initially bare W(110), then modified (added H: 3.5 per nm²), recoil ejection of W from the surface, kick along the outward normal to the W atom, which has 10 W-W and 1 W-H bonds to the surface and lies 1.06 Å below the highest atom, 0.85 nm² cell at 0 K, one trajectory after a recoil of 11.21 eV by r²SCAN molecular dynamics → force pulling the W back (at 162.07 fs) 1.20 eV/Å, force pulling the W back (at 209.6 fs) 0.57 eV/Å, force pulling the W back (at 264.87 fs) 0.24 eV/Å